Compound; Symmetry; Functional; Result
Cs6OTe2; #225; r2SCAN meta-GGA; r2SCAN gap without the coupling 2.27 eV
Cd3O2Cl2; #14; r2SCAN shifted to the HSE06 gap; "onset of direct absorption at 1 per μm 3.12 eV; theoretical onset above band gap 0.45 eV; onset of direct absorption at 10 per μm 4.10 eV; direct absorption at 589 nm 0.00 per μm; efficiency of an ideal solar cell 0.5 μm thick by direct absorption 3.7 %"
Sc6HfIn; #123; r2SCAN meta-GGA; "unscreened plasma energy of free electrons 2.19 eV; least unscreened plasma energy over polarisations 1.96 eV; lowest plasmon 13.52 eV; plasmonic quality −ε1/ε2 at 633 nm 0.24; sunlight absorbed by an opaque piece 41 %; daylight through a 10 nm film 32 %"
NiRh9Ir2; #123; r2SCAN meta-GGA; resistivity times mean free path along worst axis 11.4 ×10⁻¹⁶ Ω m²